Compound; Symmetry; Case; measured; Functional; Remark; Result
W3VS8 (tungsten vanadium sulfide); P-6m2; -; -; r2SCAN meta-GGA; doubtful: it includes the strain energy of another functional's geometry; formation energy from the elements -0.93 eV atom⁻¹
TiWO5 (titanium tungsten oxide); Pmm2; +1.6% strain applied along the [010] axis; -; DFT (PBE); -; "elastic strain energy 2.030 meV per atom; uniaxial stress σ (positive in tension) 3.228 GPa"
HfZrPdPtSi2; Pmc21; -0.8% (010) biaxial strain; -; DFT (PBEsol); -; "cell length a 3.835 Å; b 7.577 Å; unit-cell edge length c 6.499 Å; calculated density 11.03 g cm⁻³; nearest-neighbor distance averaged over all atoms 2.545 Å; shortest Pd–neighbor distance in the first coordination shell 2.448 Å"
jadeite (NaAlSi2O6); C2/c; (001) in-plane biaxial strain of +1.5%, no out-of-plane cell relaxation; -; r2SCAN meta-GGA; -; "hole effective mass (harmonic mean over directions) 2.524 m0; elastic strain energy 4.198 meV per atom; mean biaxial stress (tension positive) 4.738 GPa"
zinc-blende AlAs; F-43m; -; a = 5.659 Å (single crystal, grown from gallium solution, X-ray diffraction), density 3.79 g/cm³ (298 K); DFT (PBE); -; "cell length a 5.733 Å; calculated density 3.592 g cm⁻³; nearest-neighbor distance averaged over all atoms 2.482 Å"
ZrSnS2Se2; -; free-standing 2D crystal; -; HSE06 hybrid DFT; doubtful: the gap is so narrow that the bands may be crossed or inverted; calculated minimum vertical band gap 0.902 eV
berlinite AlPO4; P3121; -2% (0001) biaxial strain; -; PET-MAD-S 1.6+D3(BJ) (machine-learned potential); -; "elastic strain energy 2.423 meV per atom; mean biaxial stress (tension positive) -1.588 GPa"
MgZnO2 (magnesium zinc oxide); P3m1; -4.5% (0001) biaxial strain; -; DFT (PBEsol); -; "cell length a 3.120 Å; unit-cell edge length c 5.362 Å; calculated density 4.469 g cm⁻³; nearest-neighbor distance averaged over all atoms 1.941 Å; shortest O–neighbor distance in the first coordination shell 1.927 Å; first-shell O bond distance (max.) 1.960 Å"
SnGe; F-43m; -; -; MACE-MPA-0 (machine-learned potential); -; average volume per atom 28.5 Å^3/atom
Li2VTe2 (lithium vanadium telluride); P-4m2; -; -; HSE03; -; net magnetic moment μ 0.60 μ_B/atom
tetragonal WO3; P4/ncc; +2.4% (001) biaxial strain; -; DFT (PBEsol); -; "elastic strain energy 7.028 meV per atom; mean biaxial stress (tension positive) 5.265 GPa"
Sr2MgTeO6; C2/m; -; -; DFT (PBEsol); doubtful; hole effective mass (harmonic mean over directions) 1.557 m0
HfTiC2 (hafnium titanium carbide); C2/m; -; -; MS2; -; calculated VBM–CBM gap 0.00 eV
Pb2GeSiO8; P3m1; -; -; DFT (PBEsol); -; formation energy from the elements -1.15 eV atom⁻¹
ZnGeAs2; R3m; -; -; DFT-LDA; -; "electronic density of states near the Fermi level (within about 0.2 eV) 0.154 states/eV per atom; average Fermi velocity 4.891 10⁵ m/s; Hill shear modulus 30.62 GPa; VRH Young's modulus 80.14 GPa; energy relative to the I-42d phase 64.71 meV per atom; Hill-averaged Poisson ratio 0.308"
HfZrO4 (hafnium zirconium oxide); Pc; P = 8 GPa; -; rVV10; doubtful; hole effective mass (harmonic mean over directions) 1.659 m0